{"compound": "MoRuP", "space_group": "Pnma", "method": "r2SCAN meta-GGA", "mean Bader charge on molybdenum atoms [e]": 0.88, "mean Bader charge on ruthenium atoms [e]": -0.25, "mean Bader charge on phosphorus atoms [e]": -0.63}
{"compound": "V4SiC2", "space_group": "Cmcm", "method": "r2SCAN meta-GGA", "mean Bader charge on vanadium atoms [e]": 1.18, "mean Bader charge on silicon atoms [e]": -1.19, "mean Bader charge on carbon atoms [e]": -1.76}
{"compound": "PtSeBr2", "space_group": "P-1", "method": "r²SCAN+rVV10", "mean Bader charge on platinum atoms [e]": 0.18, "mean Bader charge on selenium atoms [e]": 0.30, "mean Bader charge on bromine atoms [e]": -0.24}
{"compound": "RbNa2Tl3I6", "space_group": "C2/m", "method": "r²SCAN+rVV10", "mean Bader charge on rubidium atoms [e]": 0.80, "mean Bader charge on sodium atoms [e]": 0.87, "mean Bader charge on thallium atoms [e]": 0.59, "mean Bader charge on iodine atoms [e]": -0.72}
{"compound": "C19H12BrN", "space_group": "P-1", "method": "r²SCAN+rVV10", "mean Bader charge on carbon atoms [e]": 0.04, "mean Bader charge on hydrogen atoms [e]": 0.06, "mean Bader charge on nitrogen atoms [e]": -1.28, "mean Bader charge on bromine atoms [e]": -0.12}
{"compound": "La2Pd3Ga2", "space_group": "Cmcm", "method": "r2SCAN meta-GGA", "mean Bader charge on lanthanum atoms [e]": 1.52, "mean Bader charge on palladium atoms [e]": -1.04, "mean Bader charge on gallium atoms [e]": 0.05}
{"compound": "SrMg22Ga6", "space_group": "Fm-3m", "method": "r2SCAN meta-GGA", "mean Bader charge on strontium atoms [e]": 1.16, "mean Bader charge on magnesium atoms [e]": 1.01, "mean Bader charge on gallium atoms [e]": -3.64}
{"compound": "LaAc2NpO8", "space_group": "P2/m", "method": "r2SCAN meta-GGA", "mean Bader charge on lanthanum atoms [e]": 2.17, "mean Bader charge on actinium atoms [e]": 2.29, "mean Bader charge on neptunium atoms [e]": 2.90, "mean Bader charge on oxygen atoms [e]": -1.20}
{"compound": "Cs2RbPb2Cl7", "space_group": "I4/mmm", "method": "r²SCAN+rVV10", "mean Bader charge on cesium atoms [e]": 0.89, "mean Bader charge on rubidium atoms [e]": 0.91, "mean Bader charge on lead atoms [e]": 1.30, "mean Bader charge on chlorine atoms [e]": -0.76}
{"compound": "Mn(CO3)2", "space_group": "P2_1/c", "method": "r²SCAN+U", "mean Bader charge on manganese atoms [e]": 2.10, "mean Bader charge on carbon atoms [e]": 2.41, "mean Bader charge on oxygen atoms [e]": -1.15}
{"compound": "Tl2Pb3HfSe6", "space_group": "C2/m", "method": "r²SCAN+rVV10", "mean Bader charge on thallium atoms [e]": 0.53, "mean Bader charge on lead atoms [e]": 0.95, "mean Bader charge on hafnium atoms [e]": 2.07, "mean Bader charge on selenium atoms [e]": -1.00}
{"compound": "Ca2Ni3RhSb4", "space_group": "P-4m2", "method": "r2SCAN meta-GGA", "mean Bader charge on calcium atoms [e]": 1.43, "mean Bader charge on nickel atoms [e]": -0.39, "mean Bader charge on rhodium atoms [e]": -0.77, "mean Bader charge on antimony atoms [e]": -0.23}